r2SCAN ΔSCF on r2SCAN+rVV10 geometries predicts that a surface Hf atom (bonded to 6 O, and to Cl of the adsorbate; 1.1 Å below the adsorbate-free surface's top heavy atom) beside the adsorbed product of the step O-H* + HfCl4 → O-HfCl3* + HCl on hydroxylated monoclinic HfO2 (001) facet with 7.6 μ-OH groups per nm² (adsorption density 0.95 nm⁻²) (remark: its lab check passed, but had no case like this; the product may have lower forms; less sure for a transition metal in a compound) has a hafnium 4f7/2 core-electron binding energy shift (ΔCEBE) from the same level in the substrate of -0.03 eV, a Hf 4f7/2 core-level shift excluding final-state screening, relative to the same line of the substrate of -0.16 eV and a Hf 4f7/2 XPS shift due to final-state effects, measured from the substrate's own peak of 0.13 eV.